| Crystal | Symmetry | System | Method | Result | measured |
|---|---|---|---|---|---|
| tetragonal calcium titanium trioxide perovskite | - | -0.75% uniaxial strain along [110] | CAM-B3LYP | calculated energy band gap 6.91 eV | unstrained CaTiO3 (Pnma): band gap = 3.4 eV (ceramic, approximate) |
| As4Se2S3 | C2/c | -1.2% uniaxial strain along [100] | HSE06+D3(BJ) | calculated lowest direct band-gap energy E_dir 1.543 eV; 50th-percentile optical transition energy 4.701 eV | - |